Calculated properties

Task: estimate the r2SCAN+rVV10 result for Rh_6 on the (101) surface of α-cristobalite SiO₂ bearing 4.9 F atoms per nm² (lowest form found, unreacted with the surface) (remark: this method missed its lab check; rests on an intact structure that is metastable against reacting with the surface).
Answer: energy to split into adsorbed clusters of 4 and 2 atoms 4.88 eV and energy to split into adsorbed clusters of 3 and 3 atoms 5.34 eV

Task: estimate the HSE06+D3(BJ)//r2SCAN+rVV10 result for a 6-atom Ni cluster on monolayer WSe2 (lowest form found, unreacted with the surface) (remark: the same calculation in r2SCAN+rVV10 missed its lab check; rests on an intact structure that is metastable against reacting with the surface).
Answer: energy to split into adsorbed clusters of 4 and 2 atoms 1.89 eV

Task: estimate the RPBE result for Fe cluster with 6 atoms on Ru(0001) (lowest form found, unreacted with the surface) (remark: the same calculation in r2SCAN+rVV10 missed its lab check; a larger cell may hold a lower, longer shape; its magnetic state differs between methods).
Answer: energy to split into adsorbed clusters of 4 and 2 atoms 0.64 eV